Calculated properties

Ca5As4P4 (space group C2/m) | hybrid DFT (HSE06) | calculated energy gap: 1.68 eV
magnesium zirconate (space group R3c) | hybrid DFT (HSE06) | calculated energy gap: 6.46 eV
Gd-Os compound Gd3Os (space group Pnma) | DFT (r2SCAN) | calculated energy gap: 0.00 eV
HfMnGe (space group P-62m) | DFT (r2SCAN) | calculated energy gap: 0.00 eV
titanium carbide Ti8C5 (space group R-3m) | DFT (r2SCAN) | calculated energy gap: 0.00 eV
calcium titanium oxide Ca6TiO8 (space group Fm-3m) | DFT (r2SCAN) | calculated energy gap: 3.98 eV
calcite CaCO3 (space group R-3c) | r2SCAN+rVV10 | calculated energy gap: 5.79 eV
tetragonal Pt3Al (space group P4/mbm) | DFT (r2SCAN) | calculated energy gap: 0.00 eV
ZrPtGa (space group P-62c) | DFT (r2SCAN) | calculated energy gap: 0.00 eV
orthorhombic ZnSnN2 (space group Pna21) | hybrid DFT (HSE06) | calculated energy gap: 1.34 eV